First-principles data

Calculations on In2SbGaAlAs5 (Cm) with HSE06 hybrid DFT (remark: doubtful) yield a me* of 0.50 m₀.